First-principles data

| crystal | space group | case | functional | energy of substitution [eV] |
|---|---|---|---|---|
| Sr₃Zn₃Ga | P1̄ | mercury substituting for zinc (Hg_Zn) (next to 2 Zn), substituted fraction x = 1/12 | PET-MAD-S 1.6 (machine-learned potential) | -0.57 |
| Y₄Rh | I4̄2d | palladium substituting for rhodium (Pd_Rh), substituted fraction x = 1/6 | MACE-MPA-0 (machine-learned potential) | 0.37 |